LAK with a full core hole on r²SCAN geometries run on non-crystalline In–Ga–Zn oxide with [In]:[Ga]:[Zn] = 5:1:6, O atom (neighbours Zn at 1.88 Å (which has 3 O), In at 2.06 Å (4 O), In at 2.12 Å (5 O); 2.43 Å from the defect) at an O vacancy (charge +2; the missing O was bonded to 3 In and 1 Ga; nearest metals In at 2.4 Å, In at 2.5 Å, Ga at 2.6 Å, In at 2.8 Å and Zn at 3.4 Å), spectrum broadened by 1 eV, photon energies calibrated using the experimental ZnO peak (remark: such values missed their lab check; a learned potential made the glass) finished: leading-edge position of the O K-edge XAS at σ_abs = 0.25 Mb = 531.25 eV, center of mass of the O K-edge XAS spectrum between 528 and 548 eV = 538.36 eV, O K-edge XAS peak position (1st of 5 peaks) = 533.1 eV, energy of the 2nd of 5 maxima in the oxygen K-edge X-ray absorption spectrum = 537.2 eV, O K-edge photoabsorption peak location (no. 3 of 5) = 538.5 eV, O K-edge NEXAFS peak position (4th of 5) = 544.0 eV
r²SCAN molecular dynamics run on adsorbate-free W(100), one impact of a neutral 25 eV He atom, 0° off-normal, 0 K slab, initial line of flight 1.45 Å from W in the top layer and 1.35 Å from W at z = 1.5 Å, depth z positive into the slab from the outermost host atom (remark: the total energy wasn't well conserved; one trajectory, not a mean) finished: projectile KE after 409.5 fs = 0.60 eV